methylated amorphous SiO2 (a model of SiOCH), with 2.8 Si-CH3 and 1.4 OH per nm², reaction [C4H9O3P]H* + Ru(EtCp)2 → [C4H9O3P]Ru(EtCp)* + EtCpH (Ru(EtCp)2 = bis(ethylcyclopentadienyl)ruthenium) at a full inhibitor layer of butylphosphonic acid (bound by BuPO3H2 + OH* → PC4H10O3* + H2O; 0.7 per nm²), 1.45 nm² cell, gas at 10 Pa
functional: transition-state theory on r2SCAN+rVV10
remark: not checked against measurements; one patch of a glass that a learned potential made; the slab may have a lower form; with estimated vibrations
log10(k_des/s⁻¹) of the gaseous product at 250 °C: 7.1
log10 of the probability of reaction per gas-surface collision at 250 °C: -16.2